When free-standing 1T-HfS$_{2}$ monolayer with Ni at the S site is calculated with r²SCAN+rVV10 (remark: not checked against measurements), the E$_{f}$^0 (fcc Ni and α-S references) is 4.29 eV.

We ran r²SCAN+rVV10 on Ta on W's site in free-standing monolayer WSe2 (2H) under 4% biaxial tension (remark: a lower bound, as the guest's own compounds aren't counted; not checked against measurements) and found that its defect formation energy in the neutral charge state, W-rich limit, bulk bcc Ta as the Ta reservoir is -1.12 eV and its defect formation energy in the neutral charge state, Se-rich limit, bulk bcc Ta as the Ta reservoir is -2.61 eV.

When Cd_W in free-standing monolayer 2H-WS$_{2}$ is calculated with rev-vdW-DF2 (remark: not checked against measurements), the E$_{form}$ (neutral, hcp Cd and bcc W references) is 5.75 eV.

When Pb on Mo's site in free-standing monolayer 2H-MoS2 is calculated with r²SCAN+rVV10 (remark: the same atoms are lower as another defect; a lower bound, as the guest's own compounds aren't counted; not checked against measurements), the neutral defect formation energy (Mo-rich, Pb from fcc Pb) is 6.75 eV and the neutral defect formation energy (S-rich, Pb from fcc Pb) is 3.98 eV.

We ran r²SCAN+rVV10 on Ti-for-Mo substitution in a suspended 2H Janus MoSSe monolayer (remark: not checked against measurements) and found that its E$_{form}$ (neutral, hcp Ti and bcc Mo references) is -0.39 eV.

When a vacancy of Pt beside an adatom of H in free-standing monolayer 1T-PtSe2 is calculated with r²SCAN+rVV10 (remark: depends on the cell's size; the same atoms are lower as another defect; not checked against measurements), the formation energy when neutral (from H2 gas and fcc Pt) is 3.23 eV.